Computed values

ferroelectric orthorhombic hafnium(IV) oxide, O-site vacancy paired with C at the O position, charge +1, spin 1/2, on the O site with 4 Hf at a mean 2.18 Å and the O site with 4 Hf at a mean 2.18 Å, about C1 symmetry, nucleus: Hf with 5 O at 2.04 to 2.20 Å and 1 C at 2.18 Å, 2.18 Å from the atom with the most spin | r²SCAN on HSE06 geometries (remark: this charge is never the stable one; the electron may be partly the host's own) | net spin on the atom (in its Voronoi cell) 0.005 electrons